Ti2TaPd9 (P4/mmm, #123)
functional: r2SCAN
field gradient Vzz (Ti): -0.77 ×10²¹ V/m²
field gradient's asymmetry (Ti): 0.00
quadrupole coupling size (Ti): 4.61 MHz
highest NQR line (Ti): 0.987 MHz
field gradient Vzz (Ta): -0.52 ×10²¹ V/m²
field gradient's asymmetry (Ta): 0.00